Simulation summary

At the DD-r2SCANH level, Br substituting for O (site 1 of 2) in SiO2 in P6322 (1 in 24) (remark: doubtful) shows a calculated widest gap in the density of states around E_F of 4.555 eV. Measurements on undoped SiO2 (amorphous, fused silica) find a band gap of 8.9 eV.